Calculated properties

r2SCAN+rVV10 run on triclinic Ag2Br6CuPd (space group P1) finished: average electron effective mass = 9.00 m_e
r2SCAN+U+rVV10 run on triclinic Cl6InK2Mn (space group P-1) finished: average electron effective mass = 1.20 m_e
r2SCAN+rVV10 run on CsMgSbCl6 (space group P312) finished: average electron effective mass = 2.10 m_e
r2SCAN+U run on orthorhombic MnNaO2 finished: average electron effective mass = 1.60 m_e
r2SCAN+U run on triclinic F4MnSn (space group P-1) finished: average electron effective mass = 0.67 m_e
r2SCAN+rVV10 run on monoclinic EuPSe3 (space group P2_1/c) finished: average electron effective mass = 1.10 m_e
r2SCAN+rVV10 run on Ba4OS3 (space group Pmm2) finished: average electron effective mass = 0.47 m_e
r2SCAN+U+rVV10 run on monoclinic Br4FeRbTl (space group P2_1) finished: average electron effective mass = 22.00 m_e
r²SCAN run on monoclinic Au5F21Y2 (space group P2/c) finished: average electron effective mass = 7.60 m_e
r2SCAN+rVV10 run on monoclinic Br3Cs2Cu (space group C2/c) finished: average electron effective mass = 0.37 m_e
r²SCAN run on orthorhombic Ba2O5TlY (space group Cmc2_1) finished: average electron effective mass = 0.41 m_e
r²SCAN run on cubic AgF6GaRb2 (space group Fm-3m) finished: average electron effective mass = 0.48 m_e
r²SCAN run on trigonal GaHNaP (space group P3m1) finished: average electron effective mass = 0.32 m_e
r2SCAN+rVV10 run on orthorhombic AuCaTe3Y (space group Cmcm) finished: average electron effective mass = 0.69 m_e
r2SCAN+rVV10 run on monoclinic Ac2BiRb3S6 (space group C2/m) finished: average electron effective mass = 0.75 m_e
r²SCAN run on tetragonal Ga2MnS4 (space group I-4) finished: average electron effective mass = 2.80 m_e